We ran BLYP on Ca₂Ag (space group Pnma) (remark: doubtful: it includes the strain energy of another functional's geometry) and found that its E_form is -0.32 eV/atom.
When CaCd₂SSe₂ (space group Imm2) is calculated with PET-OMat-S (machine-learned potential), the E_form is -1.02 eV/atom.